Formula	Space group	Method	Result
Cu6GaGe	Pmm2, #25	DFT (r2SCAN)	volume 12.2 Å3/atom
C5H3N3	P2_12_12_1, #19	hybrid DFT (HSE06)	calculated minimum direct band gap 4.73 eV; calculated band gap including spin-orbit coupling 4.73 eV
La4SiAsS2	P2/m	r2SCAN+rVV10	dNN(La–Si) 3.01 angstrom; dNN(La–S) 3.02 angstrom; dNN(La–As) 3.03 angstrom
LaMg2Cu2Sn2	R-3m, #166	DFT (r2SCAN)	volume 22.0 Å3/atom